First-principles data

* MgPdGa(10-10) surface [P-62m], 14.9 Å thick: vdW-DF-cx density of states within about 0.2 eV of the Fermi level 0.342 states/eV per atom
* SrTe₃ [P-42₁m]: PET-OMat-S (machine-learned potential) volume 33.3 Å³/atom
* In₃PSb₂ [P3m1], neutral P_In defect (site 4 of 6), periodic cell with 36 atoms: B1WC (remark: doubtful: the k-mesh, or the interpolation on it, may be too coarse) calculated widest gap near the Fermi level 0.386 eV, calculated gap between filled and empty levels 0.386 eV
* SrHg₂InSb [C2/m]: PET-OMAD-S (machine-learned potential) volume 27.2 Å³/atom